Simulation summary

When the (100) surface plane of RbCaSb [P4/nmm, tetragonal] (16.0 Å film) is calculated with PBEsol, the electron affinity (EA) is 2.3 eV.
We ran r²SCAN on the (100) surface of Ga5As2Sb3 [I-4m2] (8.4 Å film) and found that its electron affinity (EA) is 4.0 eV.
We ran HISS+SOC on the (010) surface of InAlPSb [Cc] (17.0 Å film) and found that its electron affinity (EA) is 3.9 eV.
When the (001) surface plane of Mg2NF [I41/amd, tetragonal] (7.5 Å film) is calculated with HSE12s, the electron affinity (EA) is 1.7 eV.
When the (100) surface plane of Mg2CdZnO4 [I-42m, tetragonal] (4.7 Å film) is calculated with vdW-DF2, the electron affinity (EA) is 6.3 eV.
When an ultrathin sheet of SnGeS3 [P21/c, monoclinic] (2 layers) is calculated with LDA, the electron affinity (EA) is 3.9 eV.
When the (010) surface plane of InGaNAs [Cm, monoclinic] (7.4 Å film) is calculated with rev-vdW-DF2, the electron affinity (EA) is 4.5 eV.
We ran HISS+SOC on the (010) surface of CdHg2S3 [Cc] (6.2 Å film) and found that its electron affinity (EA) is 4.1 eV.
When the (110) surface plane of Cs2KIrF6 [Fm-3m, cubic] (9.6 Å film) is calculated with r²SCAN, the electron affinity (EA) is 1.6 eV.
When the (010) surface of HgZnSSe [Pm] (6.0 Å film) is calculated with vdW-DF2, the electron affinity (EA) is 4.7 eV.
When the (110) surface plane of ytterbium(II) bromide [Pbcn, orthorhombic] (10.1 Å film) is calculated with HSE12s, the electron affinity (EA) is 2.5 eV.
We ran N12 on the (110) surface plane of Ca2CdAsBi [Cmc21, orthorhombic] (8.6 Å film) and found that its electron affinity (EA) is 2.5 eV.